DFT results

When trigonal Mg2O4Si (P-3m1, #164) (+2% [0001] uniaxial strain, lateral dimensions fixed) is calculated with DFT-LDA, the calculated smallest valence-to-conduction band gap at the same k-point is 4.689 eV. In experiments on unstrained Mg2O4Si (forsterite, olivine, Pnma), the band gap is 8.8 eV (approximate).